First-principles data

r2SCAN+U gives triclinic FeO6Sc2Sn in P1, #1 an upper-bound estimate of the polarization reversal barrier Eb of 189 meV atom⁻¹. r2SCAN+rVV10 predicts that triclinic Ge4SSe3 in P-1, #2 (at T = 300 K) has a percentage ratio of third-order to harmonic forces under classical thermal sampling of 19, a percentage contribution of four-phonon processes to the scattering of heat-carrying phonons of 9 and a coherence contribution to lattice thermal conductivity in percent of 3.